Calculated properties

Q: What does r²SCAN+rVV10 give for the etch step *Al + *OH + HCl(g) → *Al-Cl + H2O(g) (HCl turning OH into H2O; once the site has reacted with 1 HCl) on bare α-Al2O3(0001) (1.37 nm² cell)?
A: The zero-point correction to the activation barrier from the adsorbed state is -0.03 eV, the ΔZPE‡ (separated reactants → TS) is 0.03 eV, the ZPVE correction to the adsorption energy before reaction is 0.06 eV and the ΔE$_{ZPE}$ for the reaction, from isolated reactants to isolated products is 0.01 eV.

Task: estimate the r²SCAN+rVV10 result for the reaction Ge2H5* → GeH* + GeH4(g) (elimination from an adsorbed fragment; the group's GeH3 leaves with one of its own H atoms) at two bonded surface atoms (Ge-Ge2H5 and Ge-H) on H-terminated Si(110) except at the reaction site (1.25 nm² supercell) (remark: the saddle covers only part of the step).
Answer: change in activation barrier due to zero-point energy -0.06 eV

Task: estimate the r²SCAN+rVV10 result for the reaction O-H* + HfCl4 → O-HfCl3* + HCl (first ligand exchange) on hydroxylated m-HfO$_{2}$(001) with 7.6 bridging OH groups per nm² (1.06 nm² supercell) (remark: the saddle covers only a later part of the step).
Answer: zero-point energy correction to the activation energy from the adsorbed state -0.12 eV and difference in zero-point energy between the transition state and the separated reactants -0.10 eV

Q: What does r²SCAN+rVV10 give for the etch step (*N)2(*NH)Si(OH) + HCl(g) → (*N)(*NH)SiCl(OH) + *NH (HCl breaking the Si-N back bond (to *N)) on (0001)-oriented β-Si$_{3}$N$_{4}$ covered by OH and NH species at respective areal densities of 6.0 and 6.0 per nm² (cell area 1.50 nm²) (remark: the surface is metastable, as it has a lower form)?
A: The ZPE correction to the activation energy from the adsorbed state is -0.05 eV, the zero-point correction to the barrier measured from the separated reactants is 0.00 eV, the change in zero-point energy upon adsorption, before reaction is 0.04 eV and the zero-point term in the energy of reaction, referenced to the separated reactants is 0.13 eV.

Task: estimate the r²SCAN+rVV10 result for the reaction H2O(g) → OH* + H* (dissociative adsorption; OH goes to the In rest atom and H to the In adatom) at an adatom and the nearest rest atom (bare In and bare In) on InN(0001)-(2×2)-In_ad, clean surface (1.30 nm² supercell).
Answer: zero-point energy correction to the activation energy from the adsorbed state -0.19 eV, difference in zero-point energy between the transition state and the separated reactants -0.10 eV, change in zero-point energy on adsorption, before reaction 0.09 eV and change in the product's energy relative to the separated reactants on including ZPE -0.05 eV

Task: estimate the r²SCAN+rVV10 result for the etch step (*O)SiF3 + CF4(g) → *OCF3 + SiF4(g) (CF4 breaking the last Si-O back bond; once the site has reacted with 2 HF) on a-SiO$_{2}$ surface with OH coverage of 4.1 nm⁻² (initial coordination shell of the reacting Si: 3 F at 1.56, 1.57 and 1.57 Å plus 1 O at 1.60 Å, scissile bond 1.60 Å, supercell area 1.45 nm²) (remark: one patch of a glass that a learned potential made; one site of one small amorphous model; the surface is metastable, as it has a lower form).
Answer: ZPE correction to the activation energy from the adsorbed state -0.02 eV, zero-point correction to the barrier measured from the separated reactants 0.00 eV, change in zero-point energy upon adsorption, before reaction 0.02 eV and ZPE(separated products) − ZPE(separated reactants) -0.02 eV

Task: estimate the r²SCAN+rVV10 result for the reaction NH3(g) + CH3* → NH2* + CH4(g) (exchange with a surface group; the molecule's H atom bonds to the surface group's C atom, and the rest of the molecule stays on the surface) at a surface B atom next to Ga on H-terminated GaN(0001) apart from the reaction site (0.75 ML H coverage, H on an adjacent Ga, 1.05 nm² surface cell).
Answer: zero-point energy correction to the activation energy from the adsorbed state -0.19 eV, difference in zero-point energy between the transition state and the separated reactants -0.05 eV, change in zero-point energy on adsorption, before reaction 0.14 eV and change in zero-point energy from the separated reactants to the separated products -0.03 eV

Task: estimate the r²SCAN+rVV10 result for the reaction SiH2(g) → SiH2* (addition to dangling bonds; the Si atom bridges the two sites) at two neighbouring atoms of a step's edge (bare Si and bare Si) on otherwise H-terminated Si(001)-(2×1) with nonrebonded SB steps (4.73 nm² supercell) (remark: its electronic state is in doubt).
Answer: zero-point energy correction to the activation energy from the adsorbed state -0.03 eV

Task: estimate the r²SCAN+rVV10 result for the etch step NF3(g) → F (on 1 Ti) + NF2 (on 1 Ti) (NF3 breaking its N-F bond) on TiC (100) surface, no adsorbates (1.21 nm² supercell) (remark: a structure isn't fully relaxed).
Answer: zero-point correction to the activation barrier from the adsorbed state -0.06 eV and ΔZPE‡ (separated reactants → TS) -0.03 eV

Q: What does r²SCAN+rVV10 give for the reaction N-AlMeCl* + NH3 → N-AlCl(NH2)* + CH4 (co-reactant's ligand exchange; following N-H* + AlMe2Cl → N-AlMeCl* + CH4; the grafted Al is bonded to one N and one NH2 of the surface) on AlN(10-10), with one NH2 on each top Al and one H on each top N (0.93 nm² cell)?
A: The zero-point energy correction to the activation energy from the adsorbed state is -0.14 eV, the difference in zero-point energy between the transition state and the separated reactants is -0.03 eV, the change in zero-point energy on adsorption, before reaction is 0.11 eV and the change in zero-point energy from the separated reactants to the separated products is 0.05 eV.

Q: What does r²SCAN+rVV10 give for the reaction O-H* + BCl3 → O-BCl2* + HCl (first ligand exchange) on Ge(100)-(2×1), with one OH and one H on each dimer, and every OH on the same side of the row (1.28 nm² cell)?
A: The zero-point energy correction to the activation energy from the adsorbed state is -0.02 eV, the difference in zero-point energy between the transition state and the separated reactants is 0.02 eV, the change in zero-point energy on adsorption, before reaction is 0.05 eV and the change in zero-point energy from the separated reactants to the separated products is -0.09 eV.

Q: What does r²SCAN+rVV10 give for the reaction Sb (adatom) + As (top layer) → Sb (top layer) + As (adatom) (an adatom's exchange into the top layer) on clean AlAs(110) (1.36 nm² cell)?
A: The change in activation barrier due to zero-point energy is -0.01 eV and the zero-point energy correction to the reaction energy is 0.00 eV.

Task: estimate the r²SCAN+rVV10 result for the reaction SiH4(g) → SiH3* + H* (dissociative adsorption; SiH3 goes to the Ge atom and H to the Ga atom) at the two atoms of one dimer (bare Ge and bare Ga) on 2×1-reconstructed clean Ge(001) (2.56 nm² supercell).
Answer: zero-point energy correction to the activation energy from the adsorbed state -0.04 eV, difference in zero-point energy between the transition state and the separated reactants -0.01 eV, change in zero-point energy on adsorption, before reaction 0.03 eV and change in the product's energy relative to the separated reactants on including ZPE 0.01 eV

Q: What does r²SCAN+rVV10 give for the reaction Cl* + H* → HCl(g) (recombinative desorption) at neighbouring atoms of two dimers in one row (Si-Cl and Si-H) on otherwise clean Si(001)-2×1, with one Ga atom as the first atom's partner in its dimer (2.36 nm² cell)?
A: The change in activation barrier due to zero-point energy is -0.09 eV and the ZPE(separated products) − ZPE(initial state) is -0.08 eV.

Task: estimate the r²SCAN+rVV10 result for the reaction O-H* + SiMe3(NMe2) → O-SiMe3* + HNMe2 (first ligand exchange) on OH-terminated amorphous InGaZnO$_{4}$ (6.9 OH/nm²) (1.16 nm² supercell) (remark: one patch of a glass that a learned potential made).
Answer: zero-point energy correction to the activation energy from the adsorbed state 0.03 eV, difference in zero-point energy between the transition state and the separated reactants 0.03 eV, change in zero-point energy on adsorption, before reaction 0.00 eV and change in zero-point energy from the separated reactants to the separated products 0.05 eV

Task: estimate the r²SCAN+rVV10 result for the etch step *RuF4 + *F → RuF5(g) (the Ru is an adatom, and takes F from the terrace) on Ru(0001) with a terrace F coverage of 4.0 nm⁻² (1.01 nm² supercell) (remark: its electronic state is in doubt).
Answer: ZPE correction to the activation energy (from the start of the reaction path) -0.01 eV

Q: What does r²SCAN+rVV10 give for the reaction Cl* + H* → HCl(g) (recombinative desorption) at the two atoms of one dimer (C-Cl and C-H) on otherwise H-covered diamond(001)-2×1 (1.01 nm² supercell) (remark: the saddle covers only part of the step)?
A: The change in activation barrier due to zero-point energy is -0.10 eV.

Task: estimate the r²SCAN+rVV10 result for the reaction SiMe3(NMe2) → SiMe3* + NMe2* (dissociative adsorption) on clean Cu(111) (0.88 nm² supercell).
Answer: zero-point energy correction to the activation energy from the adsorbed state -0.06 eV, difference in zero-point energy between the transition state and the separated reactants -0.07 eV, change in zero-point energy on adsorption, before reaction -0.02 eV and change in the product's energy relative to the separated reactants on including ZPE -0.05 eV

Task: estimate the r²SCAN+rVV10 result for the etch step CH3Cl(g) → CH3 (on 1 O) + Cl (on 1 Ti) (CH3Cl breaking its C-Cl bond) on bare anatase TiO$_{2}$(001) (1.28 nm² supercell).
Answer: zero-point correction to the activation barrier from the adsorbed state -0.02 eV, ΔZPE‡ (separated reactants → TS) 0.02 eV, ZPVE correction to the adsorption energy before reaction 0.04 eV and zero-point correction to ΔE$_{r}$, infinitely separated reactants to product 0.04 eV

Q: What does r²SCAN+rVV10 give for the reaction CH3* + H* → CH4(g) (recombinative desorption) at two neighbouring atoms of a step's edge (Si-CH3 and Si-H) on otherwise H-passivated 4H-SiC(000-1) surface with bilayer-high steps (2.62 nm² supercell)?
A: The change in activation barrier due to zero-point energy is -0.10 eV.

Q: What does r²SCAN+rVV10 give for the etch step *MoO2 + *O → MoO3(g) (the Mo is an adatom, and takes O from the terrace) on Mo(110) with a terrace O coverage of 0.9 nm⁻² (1.12 nm² supercell)?
A: The change in zero-point energy from initial state to transition state is -0.04 eV and the zero-point contribution to ΔE$_{rxn}$ to the separated products is -0.02 eV.

Q: What does r²SCAN+rVV10 give for the etch step *RhCl + *Cl → RhCl2(g) (the Rh is an adatom, and takes Cl from the terrace) on Rh(111) with 1.0 Cl per nm² on its terrace (0.99 nm² cell) (remark: r2SCAN+rVV10's magnetism here may be an artefact)?
A: The change in zero-point energy from initial state to transition state is -0.01 eV.

Q: What does r²SCAN+rVV10 give for the reaction As (second layer) + Si (top layer) → As (top layer) + Si (second layer) (direct exchange between the top two layers; the two bonded atoms swap places directly, with no adatom or vacancy to help) on clean Si(001)-2×1 with −3.0% in-plane biaxial strain (2.22 nm² supercell) (remark: a bare dimer is flat rather than buckled in some state)?
A: The change in activation barrier due to zero-point energy is -0.01 eV and the zero-point energy correction to the reaction energy is 0.02 eV.